{"formula": "(112̄0)-oriented RbSbTe₂ surface", "sg": "No. 160", "case": "6.7 Å slab", "xc": "WC", "remark": "doubtful: it includes the strain energy of another functional's geometry", "γ_surf [J/m²]": 0.41}
{"formula": "(001)-oriented Cr₃V surface", "sg": "No. 63", "case": "4.0 Å slab", "xc": "r²SCAN", "γ_surf [J/m²]": 3.39}
{"formula": "(112̄0)-oriented AuTi₄C₂As surface", "sg": "No. 187", "case": "4.6 Å slab", "xc": "PBEsol", "γ_surf [J/m²]": 2.29}
{"formula": "(100)-oriented Rh₂Ca₂Sb surface", "sg": "No. 15", "case": "19.2 Å slab", "xc": "PBEsol", "γ_surf [J/m²]": 1.22}